## NiS3 (Pmmm, orthorhombic)
DFT (PBE) results
DOS within ~0.2 eV of EF: 0.522 states/eV per atom

## rock-salt indium(III) nitride (Fm-3m, cubic)
DFT (PBEsol) results
shear modulus (VRH average): 104.1 GPa
VRH Young's modulus: 261.4 GPa
elastic stiffness constant C11: 286.2 GPa
elastic stiffness constant C12: 123.9 GPa
elastic stiffness constant C44: 123.0 GPa

## Cu3Te2 (P4mm, tetragonal), +1.5% biaxial strain in the (001) plane
DFT (PBEsol) results
perpendicular strain ε⊥ along the (001) normal: -1.429 %

## marcasite-type ruthenium diphosphide (Pnnm, orthorhombic), -3% biaxial strain in the (100) plane
CHGNet 0.3.0 (machine-learned potential) results
remark: without LO-TO splitting
highest Γ-point phonon frequency: 340 cm-1